First-principles data

compound; space group; system; method; remark; result
Co2 cluster on a (101)-oriented α-cristobalite SiO2 substrate with an areal density of 4.9 Si-CH3/nm²; -; no reaction with the surface; HSE06+D3(BJ)//r²SCAN+rVV10; "the same calculation in r2SCAN+rVV10 missed its lab check; rests on an intact structure that is metastable against reacting with the surface; the program warned about an electronic state"; energy of the heaped or upright form less the flat-lying form -0.26 eV
Si(111) surface covered with adsorbed hydrogen; -; "reaction BH3(g) + H* → BH2* + H2(g) (exchange with a surface group; the two bonds swap partners) at a surface Si atom, slab model with a 1.15 nm² lateral cell"; r²SCAN+rVV10; not checked against measurements; "ΔE_ads before reaction (negative if bound) -0.83 eV; E(separated products) − E(separated reactants) 0.01 eV"
the aqueous equilibrium [Pb(H2O)6]²⁺ + C6H4N3⁻ ⇌ [Pb(C6H4N3)(H2O)4]⁺ + 2 H2O; -; ligand, in any protonation state: benzotriazole; ωB97M-V/SMD//B3LYP-D4 with 12 explicit outer waters; "this method missed its lab check; the method's mean absolute error on like measurements is 1.8 log units; a structure keeps a stray imaginary mode"; "log₁₀ K_bind (25 °C) 3.1; standard-state reaction Gibbs free energy (25 °C) -18.0 kJ mol⁻¹"
(111)-oriented CoSi2 with a bare surface ending in the atomic planes Si, Co, Si; -; "surface Si atom (bonded to 3 Co and 2 Si, and to N of the adsorbate; level with the adsorbate-free surface's top heavy atom; one of 2 alike) beside intact adsorbed SiH(NMe2)3, coverage = 0.91/nm2"; r²SCAN+rVV10; at best metastable, as a reacted form is lower; "minimum Si–Co bond length 2.28 angstrom; Si-Co bond length (max) 2.29 angstrom; shortest Si–Si bond 2.55 angstrom; longest Si–Si bond length 2.61 angstrom; r(Si_surf–N_ads) 2.09 angstrom"
gaseous CoCl2(OH); -; name: dichloro(hydroxo)cobalt; PBE0-D3(BJ)//ωB97X-D3(BJ); "not checked against measurements; not a one-electron transition, so may not be a spectrum's first strong band"; vertical photodetachment energy of the anion 4.17 eV
monoclinic HfO2; -; vacancy–Sn complex (Va_O–Sn_Hf), 3-coordinate O site, mean O–Hf bond length 2.08 Å, spin-only moments 1 μB (charge +1) and 0 μB (charge 0); HSE06; "one charge is never the lowest (negative U); such barriers missed their lab check, and real ones can be far lower"; "classical electron capture barrier at charge +1 from the configuration coordinate diagram 0.70 eV; Marcus barrier height for electron trapping at the defect with charge +1 0.47 eV"
monoclinic (P21/c) HfO2 with Sn on 25% of the cation sites; -; stress-free, one quasi-random Hf24Sn8O64 cell; r²SCAN+rVV10; not checked against measurements; "short lattice constant of the pseudocubic cell 5.100 angstrom; intermediate pseudo-cubic cell parameter 5.115 angstrom; longest cell edge in the pseudocubic setting 5.357 angstrom"
(10-10) surface of β-Si3N4 covered by 4.5 NH2 and 4.5 NH per nm²; -; reaction N-H* + SiMe3(NMe2) → N-SiMe3* + HNMe2 (first ligand exchange), slab model with a 1.32 nm² lateral cell; r²SCAN+rVV10; not checked against measurements; "ΔE_ads before reaction (negative if bound) -0.70 eV; E(separated products) − E(separated reactants) -0.06 eV; reaction energy at the most stable site found, from separated reactants to separated products -0.17 eV; energy of reaction from isolated reactants to adsorbed products, before any product desorbs -0.52 eV; desorption energy of the gaseous product 0.46 eV"
vacuum-separated ZrO2 (110) slab containing 8 cation layers and constructed from the monoclinic structure (space group P21/c); -; H2O uptake: 1 per 39 Å² per face; r²SCAN+rVV10; this method missed its lab check; "E_surf (mean of both faces, relative to the crystal and free H2O at 0 K) 0.91 J/m2; ΔE per adsorbed H2O with respect to the clean film (negative when adsorption is favored) -1.925 eV"
the gas-phase dissociative electron attachment e⁻ + RuI(CO) → Ru(CO) + I⁻; -; -; ωB97M-V//ωB97X-D3(BJ); "not checked against measurements; a ground state's spin is unsure"; thermochemical reaction threshold ΔE(0 K) -0.54 eV
In-Ga-O in the amorphous phase (In:Ga at. ratio 1:1); -; In atom (bonded to 6 O at 2.08 to 2.33 Å), quenched structure 4, no defects; r²SCAN with semicore states; "such values missed their lab check, which had only other elements; a learned potential made the glass"; ¹¹⁵In quadrupolar coupling constant C_Q -175 MHz
freestanding (0001)-oriented film of wurtzite AlN (P63mc, 2 cation layers thick); -; 2×2 cell, with 1 × (N³⁻ added on the positive face and N³⁻ taken off on the negative face) per 33 Å² cell, faces named by its polarization as cut; r²SCAN+rVV10; "not checked against measurements; unsure, as the film's gap is nearly or fully closed in r2SCAN+rVV10; the film left that phase as it relaxed, and what it became depends on the search; rough"; triplet energy relative to the singlet 0.4 eV
amorphous phase of In-Ga-Zn-O with 1:1:4 cation stoichiometry; -; "Zn atom (neighbours O at 1.95, 1.96, 1.97 and 2.01 Å; H at 1.77 Å; nearest metal Zn at 2.92 Å; 1.77 Å from the defect) at interstitial H (charge 0; as H on metal; nearest metals Zn at 1.8 Å, Zn at 2.0 Å, In at 2.4 Å, Zn at 2.6 Å and In at 3.0 Å)"; r2SCAN; "a learned potential made the glass; the structure isn't a minimum in HSE06; this form is never the stable one in HSE06"; "atomic s spin population ρ_s in the PAW sphere -0.012 electrons; atomic p spin population (PAW sphere) -0.010 electrons; d spin density integrated over the atom's PAW sphere 0.086 electrons"
the gas-phase dissociation AlMe3(CO)⁺ → AlMe2(CO)⁺ + CH3; -; -; ωB97M-V//ωB97X-D3(BJ); not checked against measurements; D(0 K) 0.65 eV
orthorhombic Hf0.5Zr0.5O2 (space group Pbca, antipolar); -; in-plane cell vectors of the polar phase's (001) plane scaled by +1% biaxial strain, own orientation of lowest energy, one special quasi-random Hf16Zr16O64 cell; r²SCAN+rVV10; -; "average effective coordination number of Hf 6.9; mean bond distance of Hf to its bonded neighbours 2.142 angstrom; average effective coordination number of Zr 6.8; mean bond distance of Zr to its bonded neighbours 2.154 angstrom; average effective coordination number of O 3.4; mean bond distance of O to its bonded neighbours 2.146 angstrom"
SrPdIn; Pnma, No. 62; r²SCAN geometry, b < a < c setting; r2SCAN; -; "(ρ₀λ)_a, constant mean free path 24.5 ×10⁻¹⁶ Ω m²; product of bulk resistivity and electron mean free path for current along b, with constant mean free path 12.1 ×10⁻¹⁶ Ω m²; (ρ₀λ)_c, constant mean free path 32.4 ×10⁻¹⁶ Ω m²; ρλ product (constant mean free path, from the direction-averaged conductivity) 19.4 ×10⁻¹⁶ Ω m²"
*CH3O → *HCHO + *H on Al3Ti(110) (Al-terminated); -; -; harmonic transition-state theory on rev-vdW-DF2; this method missed its lab check on barriers; "log10 k_fwd (s⁻¹) at 200 °C -1.4; log10 k_fwd (s⁻¹) at 300 °C 0.9; log10 k_fwd (s⁻¹) at 400 °C 2.6; log10(k_rev/s⁻¹) at 300 °C, per site at unit coverages 8.3"
the gas-phase dissociative ionization e⁻ + OEt → MeCHO + H⁺ + 2 e⁻; -; parent molecule: ethoxyl radical; PBE0-D3(BJ)//ωB97X-D3(BJ); "not checked against measurements; a structure keeps a stray imaginary mode"; thermochemical reaction threshold ΔE(0 K) 14.45 eV
Ru impurity at the fcc Cu Σ9 (221)[1-10] symmetric tilt GB; -; Cu-site substitution, solute areal density 5.21 nm⁻²; r2SCAN; the solute's site lies off the boundary plane; "nearest-neighbour Ru–Ru spacing (minimum) 2.53 angstrom; smallest distance between an ruthenium atom and any copper atom 2.58 angstrom; q_Bader(Ru solute) -0.16 e; GB expansion along the plane normal, referenced to the clean GB 0.12 angstrom"
non-crystalline Al2O3 with 7.2 surface OH groups per square nanometer; -; "reaction [C2H3O2]* + MoO2Br2 → Br* + [C2H3O2]MoO2Br* at a full inhibitor layer of acetic acid (bound by AcOH + OH* → C2H3O2* + H2O; 5.4 per nm²), at a gas pressure of 10 Pa, in a 1.11 nm² simulation cell"; transition-state theory on ωB97M-V//r²SCAN+rVV10; "not checked against measurements; from a constrained structure, not a true saddle; one patch of a glass that a learned potential made; the reference layer relaxed to a lower form; the slab has a lower form; with estimated vibrations"; log10 of the surface reaction rate constant relative to the adsorbed state, k in s⁻¹, T = 400 °C 2.0
S substituting for Co at the coincidence interface of B20 CoSi(001) with Ru(0001); -; areal solute density 1/0.96 nm⁻², commensurate 5:15 surface cells, θ = 11.6°, ε(Ru) = 2.5%, -1.4%; RPBE; "not checked against measurements; an idealized interface, with no sites tried inside the Ru; the interface was relaxed in a higher electronic state; the solute relaxes over 1 Å off that site"; minimum segregation energy over all sites, relative to a substitutional site in bulk CoSi (negative if bound) -3.32 eV
cubic InAs; F-43m, No. 216; B substituting for As (B_As), q = -2, without phonon-carrier scattering; r²SCAN + T-matrix and Boltzmann transport; "this method missed its lab check on dopants that give free carriers; the defect's scattering is probably a little low; the host's gap nearly or wholly closes in this functional"; "threshold defect concentration (10% decrease in lattice thermal conductivity κ_lat, 300 K) 2.6e+19 cm^-3; threshold defect concentration (50% decrease in lattice thermal conductivity κ_lat, 300 K) 4.5e+20 cm^-3"
the reaction SiCl2N(CH3)2* → SiClN(CH3)2* + Cl* on Si-terminated MnP-type RhSi(011) (axes b < a < c); -; -; rev-vdW-DF2; -; "d(Si–Cl) at the transition state for the bond being cleaved 2.55 angstrom; magnitude of the imaginary frequency at the transition state in the rigid-slab approximation 126 cm^-1; q_Bader(ads) at the TS -0.30 e; ZPE correction to E_a,fwd -0.03 eV"
an adlayer of CH3C on W(110); -; 1.14 nm² cell; rev-vdW-DF2; -; "Φ at 10.5 adsorbates per nm² 3.85 eV; average Bader charge per adsorbate at a coverage of 10.5 nm⁻² -0.86 e"